amorphous InGaZnO4 quenched at 270 K/ps, In atom (bonded to 5 O; 3.66 Å from the defect) at an O vacancy (charge 0; the missing O was bonded to 3 In and 1 Ga; nearest metals In at 1.5 Å, In at 2.1 Å, In at 2.4 Å, Ga at 2.8 Å and In at 3.7 Å) by r²SCAN (remark: not checked against measurements; a learned potential made the glass; with the core hole its sign may differ) -> initial-state In 1s core-level binding energy shift relative to the In average in the defect-free film -0.27 eV, initial-state indium 1s core-electron binding energy minus that of the same atom without the defect -0.07 eV
H-transfer step from adsorbed CH2CHCHCH to the Ru(10-15) surface, CH2CHCHCH* → CH2CHCCH* + H* by RPBE//rev-vdW-DF2 (remark: not checked against measurements) -> reaction energy at infinite separation of the adsorbed species -0.43 eV
alpha-cristobalite SiO2 (101) surface carrying 4.9 × 10¹⁴ single silanols/cm², band of the O-H stretch of weakly hydrogen-bonded OH bonded to Si (the lower in wavenumber of 2 such; one mode per cell) at the reacting site before the step O-MoCl4* + H2O → O-MoCl3(OH)* + HCl (earlier: MoCl5 binds at O-H and loses Cl as HCl), cell covering 1.6 square nanometres by rev-vdW-DF2 (remark: not checked against measurements) -> absolute IR intensity A per cell (E-field perpendicular to the surface) 130 km/mol
aqueous Si(BH3⁻)(SiH3)(OH)-H, before any attack on the bond shown by the dash by ωB97M-V/SMD//B3LYP-D4 (remark: continuum solvation is poor at so high a charge) -> Wiberg bond index (WBI) for the Si-H bond to the departing group 0.88, charge of the central Si in Knizia's intrinsic atomic orbital scheme 0.83 e, leaving H atom charge (IAO) -0.21 e, energy of the highest occupied molecular orbital -8.387 eV, energy of the lowest unoccupied molecular orbital (which may be diffuse) 0.977 eV
Pd2Al in Pnma by r²SCAN+rVV10//rev-vdW-DF2 (remark: not checked against measurements; counts from a falsely ferromagnetic state of an element) -> harmonic formation free energy at 200 °C -0.820 eV per atom, harmonic formation free energy at 300 °C -0.820 eV per atom, harmonic formation free energy at 400 °C -0.819 eV per atom
a-InGaZnO (In:Ga:Zn = 1:1:2), O atom (neighbours Ga at 1.87 Å (which has 3 O), Zn at 2.01 Å (4 O), Zn at 2.01 Å (4 O), In at 2.14 Å (6 O); 2.82 Å from the defect) at an O vacancy (charge +1; the missing O was bonded to 2 Ga and 1 Zn; nearest metals Ga at 1.5 Å, Ga at 1.8 Å, Zn at 2.0 Å, In at 3.2 Å and Zn at 3.2 Å) by HSE06 on r²SCAN geometries (remark: not checked against measurements; a learned potential made the glass; the structure isn't a minimum in HSE06; this form is never the stable one in HSE06) -> ¹⁷O isotropic hfcc -34.4 MHz, ¹⁷O HFC tensor principal value of least magnitude -21.6 MHz, intermediate-magnitude ¹⁷O A-tensor principal component -21.9 MHz, ¹⁷O hyperfine principal value (largest in magnitude) -59.8 MHz
reaction CH2NH2* → CHNH2* + H* on Si-terminated ZrSi2(021) (axes c < a < b) by RPBE//rev-vdW-DF2 -> reaction barrier measured from the adsorbed reactant 1.36 eV
gas-phase dissociative electron attachment e⁻ + GeMe(NH2)3 → Ge(NH2)3 + CH3⁻ by r²SCAN-D4//ωB97X-D3(BJ) (remark: not checked against measurements) -> thermodynamic threshold (T = 0 K) 3.11 eV
dimerized Si(100) slab (2×1 reconstruction, one terminal H per dimer atom), band of the rock of CH3 bonded to Si (mixed with the antisymmetric Si-C stretch of CH3 bonded to Si; the 2nd highest in wavenumber of 3 such; 2 modes per cell) at the reacting site after the step Si-H* + SiMe3(NMe2) → Si-SiMe3* + HNMe2, cell covering 1.2 square nanometres by GGA-PBEsol (remark: not checked against measurements; the product may have lower forms; rough, from few k-points) -> infrared band strength per cell, summed over the two in-plane axes 16 km/mol
the (011) surface of antipolar orthorhombic (Pbca) HfO2, long axis a, with water at a chemical potential of -1.0 eV from a free molecule's energy at 0 K, lowest termination found by r²SCAN+rVV10 (remark: not checked against measurements) -> water coverage 4.1 H2O per nm²
a-InGaZnO (In:Ga:Zn = 1:4:1), O atom (bonded to 1 In and 2 Ga; 2.80 Å from the defect) at an O vacancy (charge +2; the missing O was bonded to 1 In and 2 Ga; nearest metals Ga at 2.1 Å, Ga at 2.3 Å, Ga at 2.5 Å, In at 2.9 Å and Ga at 2.9 Å) by r²SCAN (remark: such values missed their lab check; a learned potential made the glass) -> NQCC C_Q for ¹⁷O 5.06 MHz, asymmetry ηQ of the quadrupole coupling tensor 0.39
Rh(PF3) adsorbed on the Al/Rh termination of RhAl(110) by rev-vdW-DF2 -> shortest Rh–Al bond length between adsorbate and surface 2.37 angstrom, shortest bond from adsorbate Rh to surface Rh 2.79 angstrom, length of the Rh–P bond in the adsorbed state 2.17 angstrom, length of the F–P bond in the adsorbed state 1.59 angstrom
gas-phase reaction Sc(OtBu)3 + H2O → Sc(OH)(OtBu)2 + tBuOH by PBE0-D3(BJ) (remark: not checked against measurements; the saddle lies below the separated products; the reactants first form a complex; the barrier from the reactants' complex may be much higher) -> single-step enthalpy barrier at 298 K from separated reactants -79.4 kJ/mol, entropy of activation at 298 K and 1 bar (elementary step, from separated reactants) -185 J/(mol K)
gaseous SiMe2(OSiMe3), name: dimethyl(trimethylsiloxo)silicon by ωB97M-V without VV10//ωB97X-D3(BJ) (remark: not checked against measurements) -> average static electronic dipole polarizability 18.1 Å³
Pt(MeCp)Me3 adsorbed on a free monolayer of MoS2, intact molecule, surface coverage 0.72 nm^-2 by rev-vdW-DF2//r²SCAN+rVV10 (remark: not checked against measurements) -> adsorption energy (negative if bound) -0.54 eV
InMe3 adsorbed on hydroxylated α-Al2O3(0001), with 15.3 bridging OH per nm², intact molecule, surface coverage 0.73 nm^-2 by RPBE-D3//r²SCAN+rVV10 (remark: not checked against measurements) -> adsorption energy (negative if bound) -1.07 eV
heterobilayer with MoSe2 on top of polar CuBiP2Se6, commensurate 2×2 on 1×1 cell with the polar layer strained, its dipole moment away from MoSe2, contact on the side without Cu by HSE06-D3(BJ) on r²SCAN+rVV10 geometries (remark: not checked against measurements) -> electrostatic potential step ΔV (upper minus lower vacuum) -0.295 V
isolated Co adatom on the clean (001) surface of tetragonal β-Mo2N-type W2N by RPBE (remark: the same calculation in r2SCAN+rVV10 missed its lab check on metal adatoms; the adatom is metastable, as it's lower once it enters or rearranges the surface; the surface is metastable, as it has a lower form) -> adatom adsorption energy E_ads (gas-phase atom as zero, negative if bound) -3.621 eV
TiN (100), bare, reaction MoCl5 → MoCl4* + Cl* at a full inhibitor layer of thiophene (bound by thiophene → C4H3S* + ½ H2; 3.9 per nm²), less one molecule per cell,, at a gas pressure of 10 Pa, in a 1.78 nm² simulation cell by transition-state theory on r²SCAN+rVV10 (remark: not checked against measurements; with estimated vibrations) -> Arrhenius parameter Ea for the rate constant from the adsorbed state at 400 °C 0.32 eV, log₁₀ of the Arrhenius prefactor for the surface reaction starting from the adsorbed state, in s⁻¹, at 400 °C 13.2, log10 of the rate constant from the adsorbed state in s⁻¹ at 400 °C 10.8, decadic logarithm of the reverse reaction rate constant, k in s⁻¹, at 400 °C 7.5
BHOC(CH3)(CHC(CH3)(O))* → BH* + acac* on Ir(111), acac: acetylacetonate by harmonic transition-state theory on RPBE//rev-vdW-DF2 -> log₁₀ of the forward rate constant kf (s⁻¹) at 200 °C 6.5, log₁₀ of the forward rate constant kf (s⁻¹) at 300 °C 7.6, log₁₀ of the forward rate constant kf (s⁻¹) at 400 °C 8.5, log10 of the reverse reaction rate per site in s⁻¹ at unit coverages and 300 °C 6.9
Ge dangling bond (backed by three O) with added F near the interface of nitrided GeO2 on Ge(001), z = 5.1 Å into amorphous GeO2, with z = 0 at interface 1 by r²SCAN (remark: one site in one model; the defect moves or rebonds away from this site; the site was built around H, so may be tight; a lower structure may be missing; not checked against measurements) -> binding energy (positive if bound) relative to interstitial F 5.2 Å into the amorphous GeO2 (Fermi level at the VBM of Ge) 1.26 eV, binding energy (positive if bound) relative to interstitial F 5.2 Å into the amorphous GeO2 (Fermi level at mid-gap of Ge) 1.26 eV
tricarbonyl(2,3-dimethylbutadiene)ruthenium adsorbed on β-Si3N4(0001) with 6.0 F and 6.0 NH per nm², coverage 0.67 per nm², intact by r²SCAN+rVV10 -> minimum nonbonded O(ads)···H(surf) distance 2.39 angstrom, largest-magnitude change in Ru-C bond length on adsorption (signed) 0.024 angstrom
Ge(100)-(2×1) surface with every surface dimer terminated by one Cl per atom, etch step (*Ge)2(*GeCl)GeCl → the surface without it + GeCl2(g) (GeCl2 leaving, with its neighbour's Cl), simulation cell with a 1.28 nm² cross-section parallel to the surface by RPBE//r²SCAN+rVV10 (remark: r2SCAN+rVV10 missed its lab check on barriers; a lower path may exist; for the first to leave a perfect terrace; the products lie above the transition state; the saddle covers only part of the step) -> activation energy 1.91 eV, highest overall barrier between any state and a later state, with the desorption step counted 1.91 eV
rupture of the Si–N linkage upon HF2⁻ attack on SiF3–NHSi(OH)3 (a molecular model of silicon nitride) in aqueous media, 3 added explicit waters, c(etchant) = 1 mol/L, along the associative path by ωB97M-V/SMD//B3LYP-D4 (remark: this method missed its lab check) -> electronic energy of the fourth transition state relative to the separated reactants (Si-N breaks and H transfer) -113.6 kJ/mol, product complex (PC) electronic energy relative to infinitely separated reactants -175.8 kJ/mol